Computed values

We ran r2SCAN meta-GGA on an In atom (bonded to 5 O; 3.41 Å from the defect) at interstitial H (charge -1; as H on metal; nearest metals Ga at 1.6 Å, In at 2.7 Å, Ga at 2.7 Å, Ga at 2.9 Å and Zn at 2.9 Å) in low-density a-InGaZnO4 model with ρ = 5.24 g·cm⁻³ (remark: not checked against measurements; a learned potential made the glass; usually not the lowest form at this charge; without the cell's charged background, about 0.2 eV higher per unit of positive charge; with the core hole its sign may differ) and found that its initial-state contribution to the In 1s binding energy shift from the average over In atoms in the defect-free film is 0.01 eV and its change in the atom's initial-state In 1s binding energy on introducing the defect is -0.13 eV.